Calculated properties

* Zn3O2S [Pmc2_1]: r2SCAN+rVV10 magnetic moment 0.0 Bohr magnetons per atom
* FePdSnGeS4 [P-1]: r2SCAN+rVV10 magnetic moment 0.0 Bohr magnetons per atom
* ThFe [P21/m]: PBEsol magnetic moment 0.0 Bohr magnetons per atom
* Hf3W6Si10O35 [C2]: r2SCAN+U (remark: the magnetic order is undecided) magnetic moment 0.1 Bohr magnetons per atom